Q: What does transition-state theory on rev-vdW-DF2//r2SCAN+rVV10 give for the ligand transfer F* + AlH(CH3)2 → H* + AlF(CH3)2, which hands H to a top Si atom (originally bonded to 3 O and 1 F) on am-SiO$_{2}$ with 4.1 F per nm² of surface (A = 1.45 nm² per surface cell) (remark: r2SCAN+rVV10 missed its lab check on barriers; a higher saddle may lie on the way; one patch of a glass that a learned potential made; the surface is metastable, as it has a lower form)?
A: The log10 of the rate per empty site in s⁻¹ for gas-phase reactant at 1 Torr crossing the barrier at 150 °C is 1.6, the log10 of the rate per empty site in s⁻¹ for gas-phase reactant at 1 Torr crossing the barrier at 250 °C is 1.3, the log10 of the rate per empty site in s⁻¹ for gas-phase reactant at 1 Torr crossing the barrier at 350 °C is 1.2, the log10 k$_{ads}$→TS (s⁻¹) at 150 °C, adsorbed state as reactant is 6.9, the log10 k$_{ads}$→TS (s⁻¹) at 250 °C, adsorbed state as reactant is 7.8 and the log10 k$_{ads}$→TS (s⁻¹) at 350 °C, adsorbed state as reactant is 8.3.

Task: estimate the transition-state theory on HSE06-D3(BJ)//r2SCAN+rVV10 result for the etch step (*Ge)3Ge(OCH3) + H2O(g) → (*Ge)2Ge(OCH3)(OH) + *GeH (H2O breaking the Ge-Ge back bond) on (111) surface of germanium with every outermost atom terminated by a single hydrogen atom (1.25 nm² slab model) (remark: r2SCAN+rVV10 missed its lab check on barriers).
Answer: log10 reaction rate (s⁻¹ per free site, from gas, 1 Torr, 25 °C) -29.0, log10 reaction rate (s⁻¹ per free site, from gas, 1 Torr, 250 °C) -15.5, log10 reaction rate (s⁻¹ per free site, from gas, 1 Torr, 600 °C) -8.1, log10 of the elementary-step rate constant in s⁻¹ from the adsorbed state at T = 25 °C -24.7, log10 of the elementary-step rate constant in s⁻¹ from the adsorbed state at T = 250 °C -9.3 and log10 of the elementary-step rate constant in s⁻¹ from the adsorbed state at T = 600 °C -1.1